MgAg2In (Fm-3m); PBEsol; volume per atom 18.3 Å³/atom